Calculated properties

PBE gives La2Co12As7 [P-6] a formation energy of -0.43 eV/atom.